the (21-34) twin boundary in hcp Hf by PBEsol (remark: the same calculation in r2SCAN missed its lab check) -> GBE (grain boundary energy) 0.901 J/m2